MVS gives a Cd atom occupying a Li lattice site (Cd(Li)) in LiCaSb [Pnma] (1 out of 8) (remark: doubtful) a net spin moment of the cell of 0.477 μB and a largest spin moment on one atom of 0.043 μB. PET-OMat-S (machine-learned potential) predicts that RhCo [P3̄m1] has a formation energy of 0.07 eV per atom. SOGGA gives Sc₄Au₃In [R3̄m] a density of states within about 0.2 eV of the Fermi level of 0.819 states/eV per atom. r2SCAN+SOC gives a neutral Pd vacancy (site 1 of 3) in La2Pd4Ge3Si [P-4m2] (30-atom cell, from the pure elements) (remark: doubtful: it includes the strain energy of another functional's geometry) a formation energy of 1.81 eV. DFT (r2SCAN) gives the (100) surface of SrMg2Ag4 [I4/mmm] (10.7 Å film) (remark: doubtful) a density of states within about 0.2 eV of the Fermi level of 0.422 states/eV per atom. DFT-PBEsol gives Sc₂PtNiZn₄ [Amm2] a density of states within about 0.4 eV of the Fermi level of 0.533 states/eV per atom. r2SCAN+D3(BJ)-ATM predicts that a neutral Sb-on-Ga antisite (site 5 of 8) in Ga8PAs4Sb3 [Cm] (32-atom cell, from the pure elements) has a formation energy of 2.18 eV. HISS gives the (110) surface plane of La₅PSe₄ [I4/mmm] (slab thickness = 9.0 Å) a theoretical band gap of 0.00 eV.